SnZn₄Se₅ (space group I4/mmm, tetragonal), at 15 GPa by HSE06 -> density of states within about 0.2 eV of the Fermi energy 0.150 states/eV per atom
CuZnGaO₃ (space group P3m1, trigonal), on the lattice of CuZnAlO3 by v2-sregTM -> density of states within about 0.2 eV of the Fermi energy 0.695 states/eV per atom
RhCo2Ir2Al5 (space group P4/mmm) by optB88-vdW -> density of states within about 0.2 eV of the Fermi energy 0.259 states/eV per atom, spin polarisation in the vicinity of the Fermi level 12.85 %, largest single-site spin moment (m_max) 0.377 μB
PtVMoTe₆ (space group Cm, monoclinic) by LDA -> density of states within about 0.2 eV of the Fermi energy 0.365 states/eV per atom